Simulation summary

Within DFT (r2SCAN), C1 Cr4 N3 in P-6m2 (remark: the magnetic order is undecided) is found to have a total magnetic moment per atom of 0.02 Bohr magnetons per atom.